First-principles data

compound	system	theory	remark	result
a Ge dangling bond (backed by two Ge and one O) near the interface of SiO2 on Ge(001)	0.6 Å into the Ge from interface 1, total charge 0, reaction: Ge• + H2O → Ge-OH + H	DFT-r2SCAN	one path at one site in one model; the bonds that change differ from those named; the released atom ends up bonded, not free; not checked against measurements	apparent reaction barrier measured from the isolated neutral dangling bond and gaseous H2O 0.79 eV; E_FS − E(DB⁰) − E(H2O, gas) 0.53 eV
threefold-coordinated Si atom bonded to two N and one O, close to the Si2N2O/Si(001) interface	3.4 Å into the amorphous Si2N2O from interface 2, total charge 0, reaction: Si• + H2O → Si-OH + H	RPBE	one path at one site in one model; the bonds that change differ from those named; the released atom ends up bonded, not free; not checked against measurements	apparent reaction barrier measured from the isolated neutral dangling bond and gaseous H2O 2.15 eV
N3≡Ga• dangling bond near the SiO2/GaN polar-face interfaces	0.7 Å into the GaN from interface 1, the Ga face, (0001), of GaN against SiO2, total charge 0, reaction: Ga• + H2O → Ga-OH + H	RPBE	one path at one site in one model; the released atom ends up bonded, not free; more than one step, with one saddle converged; not checked against measurements	apparent reaction barrier measured from the isolated neutral dangling bond and gaseous H2O 1.05 eV
near-interface Si dangling bond with three Si back-bonds at HfSiO4/Si(001)	0.6 Å into the Si from interface 1, the upper (001) face of Si against HfSiO4, total charge 0, reaction: Si• + H2O → Si-OH + H	DFT-r2SCAN	one path at one site in one model; the released atom ends up bonded, not free; an end point may not be fully relaxed; more than one step, with one saddle converged; not checked against measurements	apparent reaction barrier measured from the isolated neutral dangling bond and gaseous H2O 0.54 eV
near-interface Si dangling bond with three Si back-bonds at HfO2/Si(001)	0.7 Å into the Si from interface 2, the lower (001) face of Si against HfO2, total charge 0, reaction: Si• + H2O → Si-OH + H	DFT-r2SCAN	one path at one site in one model; the released atom ends up bonded, not free; an end point may not be fully relaxed; more than one step, with one saddle converged; not checked against measurements	apparent reaction barrier measured from the isolated neutral dangling bond and gaseous H2O -0.45 eV
a Ga dangling bond (backed by three N) near the interface of SiO2 on the polar faces of Al0.25Ga0.75N	0.6 Å into the Al0.25Ga0.75N from interface 1, the metal face, (0001), of Al0.25Ga0.75N against SiO2, total charge 0, reaction: Ga• + H2O → Ga-OH + H	r2SCAN+rVV10	one path at one site in one model; the released atom ends up bonded, not free; may include a change elsewhere in the stack; not checked against measurements	apparent reaction barrier measured from the isolated neutral dangling bond and gaseous H2O -0.14 eV
SiO2/Si(110) interface	Si dangling bond (backed by three Si, a centre of the Pb family) near the interface, 0.9 Å into the Si from interface 1, total charge 0, reaction: Si• + H2O → Si-OH + H	r2SCAN+rVV10	one path at one site in one model; the bonds that change differ from those named; the released atom ends up bonded, not free; not checked against measurements	apparent reaction barrier measured from the isolated neutral dangling bond and gaseous H2O 0.48 eV; E_FS − E(DB⁰) − E(H2O, gas) -0.48 eV
threefold-coordinated Si atom bonded to two N and one O, close to the Si4O5N2/Si(001) interface	1.9 Å into the amorphous Si4O5N2 from interface 1, total charge 0, reaction: Si• + H2O → Si-OH + H	RPBE	one path at one site in one model; an end point may not be fully relaxed; more than one step, with one saddle converged; not checked against measurements	apparent reaction barrier measured from the isolated neutral dangling bond and gaseous H2O 0.76 eV